TaWCo6 [P-6m2]
functional: PBE
heat of formation: -0.16 eV/atom

CuSn3O4 [P4mm]
functional: rev-vdW-DF2
heat of formation: -1.21 eV/atom

MoNbRu2 [No. 123], -0.75% biaxial strain in the (100) plane
functional: MS2
N(E) within ~0.2 eV of E_F: 1.073 states/eV per atom
strain energy E_s: 2.926 meV/atom
average in-plane stress (tensile positive): -3.817 GPa

BiNaS2 [No. 187]
functional: PET-OMAD-S (machine-learned potential)
remark: without LO-TO splitting
highest optical phonon frequency at Γ: 342 cm-1

trigonal K3NaO8Se2, +1.5% uniaxial strain along [1-100]
functional: SCAN
calculated minimum direct band gap: 4.491 eV

ordered Sc0.5Ga0.5N [No. 26]
functional: PET-OMat-S (machine-learned potential)
heat of formation: -1.06 eV/atom

orthorhombic B2Ru, +2.4% biaxial strain in the (001) plane
functional: r2SCAN
remark: without LO-TO splitting
highest optical phonon frequency at Γ: 748 cm-1

Hf2Se6Sn [No. 164]
functional: GW (G0W0 from PBEsol)
calculated minimum direct band gap: 1.475 eV